Calculations on the (111) face of Pt (platinum) in Fm-3m, no. 225 with r2SCAN+rVV10 yield an E_vac − EF of 5.82 eV. In the lab, it shows a work function of 5.93 eV (fcc, single crystal, (111) face, field emission probe hole).

With r²SCAN, we obtain for the (310) face of Mn5Si in C2/m, no. 12 an E_vac − EF of 4.46 eV.